Computed values

Ru3Al2Ge (P2/m) / r2SCAN+rVV10 / computed E_gap: 0.00 eV
cubic Cs₂InCrI₆ (110) (Fm-3m), film 12.5 angstroms in thickness / HSE (remark: not the ground state) / computed E_gap: 0.93 eV
Rh2O3(II)-type Ga₂O₃ (100), film 3.7 angstroms in thickness / HISS / computed E_gap: 4.45 eV; vs experiment: bulk Ga2O3 (β, C2/m): optical gap 4.7 eV (single crystal, (100) face, UV transmission)
tetragonal Y₄HfN₅ (110) (I4/m), film 16.0 angstroms in thickness / HSE / computed E_gap: 0.00 eV
orthorhombic ScIn₃Cr₂O₁₂ (Amm2) / GW (G0W0@r2SCAN) / computed E_gap: 3.69 eV
Sr₃Ca₄, film with its surfaces parallel to the (101) planes, slab thickness ca. 9 Å, Miller indices {710} in the underlying cubic lattice, Y substitution at the outermost Ca positions / HSE / computed E_gap: 0.00 eV
Ba6CaMg (I4/mmm), (100) surface, 12.7 Å film / HSE12s / computed E_gap: 0.00 eV
CoPd (P-6m2) / HSE / computed E_gap: 0.00 eV; vs experiment: Pd0.5Co0.5 (alloy): band gap 0 eV (metallic, no gap)
cubic ScRu₂Bi (110) (Fm-3m), film 6.8 angstroms in thickness / HSE12s+SOC / computed E_gap: 0.00 eV
orthorhombic SrNiF₄ (010) (Cmc2₁), film 7.2 angstroms in thickness / HISS (remark: not the ground state) / computed E_gap: 7.10 eV
tetragonal MgLaZnIn₂ (100) (I-4m2), film 6.7 angstroms in thickness / GGA-PBEsol / computed E_gap: 0.00 eV
ScFeSi (I4/mmm), (100) surface, 7.7 Å film / HISS / computed E_gap: 0.00 eV
monoclinic Fe₂Pd₈Sb (100) (C2/m), film 6.7 angstroms in thickness / PBEsol+DMFT / computed E_gap: 0.00 eV
monoclinic Pd₅Au₇ (100) (C2/m), film 12.8 angstroms in thickness / GGA-PBEsol / computed E_gap: 0.00 eV
MoPd₅, film with its surfaces parallel to the (10-10) planes, ~8 Å thick ({11-20} of the parent hexagonal lattice) / HSE / computed E_gap: 0.00 eV
monoclinic In₂Te (001) (C2/m), film 12.6 angstroms in thickness / HSE / computed E_gap: 0.00 eV